Simulation summary

* Pd7CuAu in Cm: PBEsol longitudinal speed of sound in a polycrystal 4.604 km/s, transverse speed of sound in a polycrystal 2.089 km/s, elastic Debye temperature 287.6 K
* BeZn3SeS3 in R3m: PBEsol longitudinal speed of sound in a polycrystal 5.528 km/s, transverse speed of sound in a polycrystal 2.999 km/s, elastic Debye temperature 376.2 K
* Y3PbC in Pm-3m: PET-MAD-S 1.6 (machine-learned potential) longitudinal speed of sound in a polycrystal 4.823 km/s, transverse speed of sound in a polycrystal 2.923 km/s, elastic Debye temperature 334.8 K
* CoGe2 in Fm-3m: PET-OMat-S (machine-learned potential) longitudinal speed of sound in a polycrystal 5.023 km/s, transverse speed of sound in a polycrystal 2.443 km/s, elastic Debye temperature 330.9 K